Simulation summary

At the DFT (r2SCAN) level, alpha-La2S3 shows an ion-clamped dielectric constant (r²SCAN) of 6.90. In experiments on La2S3 (γ, Th3P4-defect structure, I-43d), the electronic permittivity is 7. According to DFT (r2SCAN), the bismuth tantalum oxide BiTaO4 (P2/c) has a density ρ of 9.43 g/cm³ and a cohesive energy of 6.00 eV atom⁻¹. When BiTaO4 (phase not stated) is measured, the density is 9.149 g/cm³ (from XRD lattice parameters). At the r2SCAN+U level, the sodium lutetium iron oxide Na2Lu2FeO5 (P1) shows a total magnetic moment per atom of 0.0 μB per atom. According to DFT (PBE), the niobium osmium boride NbOsB (Pnma) has a total magnetic moment per atom of 0.0 μB per atom. According to DFT (r2SCAN), VTeS (P21/m) has a density ρ of 4.90 g/cm³, an E_hull (compound itself excluded from the hull) of 105 meV per atom, a cohesive energy of 4.09 eV atom⁻¹ and a density of states at the Fermi level of 0.39 per eV per atom. At the DFT (PBE) level, the nickel oxide NiO (P42/mmc) shows a ΔHf of -0.8 eV atom⁻¹. As measured, NiO (Fm-3m) has a formation enthalpy of -239.7 kJ/mol (298.15 K). According to DFT (r2SCAN), NaGaSi2N4 (Pc) has a density ρ of 3.98 g/cm³, an E_hull (compound itself excluded from the hull) of 91 meV per atom and a cohesive energy of 5.04 eV atom⁻¹. According to r2SCAN+rVV10, Y3NCl6 (P-1) has a density ρ of 3.39 g/cm³, an E_hull (compound itself excluded from the hull) of 20 meV per atom and a cohesive energy of 5.15 eV atom⁻¹.